Within DFT-r2SCAN, CoAg (space group P4/nmm) (remark: doubtful: it includes the strain energy of another functional's geometry) is found to have a ΔE<sub>f</sub> of 0.2 eV per atom.

Within PET-OMat-S (machine-learned potential), InAuTe (space group P63/mmc) is found to have a ΔE<sub>f</sub> of -0.1 eV per atom.

Within DFT-r2SCAN, tetragonal Re<sub>2</sub>AuGa (space group P4/mmm) is found to have a ΔE<sub>f</sub> of 0.5 eV per atom.

cubic Mg<sub>7</sub>Hf (space group Fm-3m) was studied in r²SCAN+rVV10 (remark: doubtful: it includes the strain energy of another functional's geometry), where its ΔE<sub>f</sub> equals 0.1 eV per atom.

Within vdW-DF-C09, rhombohedral Na<sub>2</sub>BiNbO<sub>6</sub> (space group R3) is found to have a ΔE<sub>f</sub> of -2.0 eV per atom.

LiNbTeO6 (space group R3) was studied in DFT-PBEsol (remark: doubtful: it includes the strain energy of another functional's geometry), where its ΔE<sub>f</sub> equals -1.9 eV per atom.

Within MACE-MPA-0 (machine-learned potential), MnFePd3Ni3 (space group P4mm) is found to have a ΔE<sub>f</sub> of -0.1 eV per atom.

Within DFT-PBEsol, orthorhombic TaTi<sub>2</sub>IrO<sub>8</sub> (space group Pmmm) is found to have a ΔE<sub>f</sub> of -2.5 eV per atom.

CuMgO2 (space group P4mm, #99) was studied in DFT (LDA) (remark: doubtful: it includes the strain energy of another functional's geometry), where its ΔE<sub>f</sub> equals -1.5 eV per atom.

Within r²SCAN+D3(BJ), Mg2Cd2HgTe5 (space group P3m1) (remark: doubtful: it includes the strain energy of another functional's geometry) is found to have a ΔE<sub>f</sub> of -0.6 eV per atom.

A 2D form of BiSb<sub>3</sub>Te<sub>6</sub> was studied in DFT-r2SCAN (remark: doubtful: it includes the strain energy of another functional's geometry), where its ΔE<sub>f</sub> equals -0.1 eV per atom.

zinc-blende TaN was studied in r²SCAN+rVV10, where its ΔE<sub>f</sub> equals -0.9 eV per atom. In experiments on TaN (phase not stated), the formation enthalpy is -252.3 kJ/mol (298 K).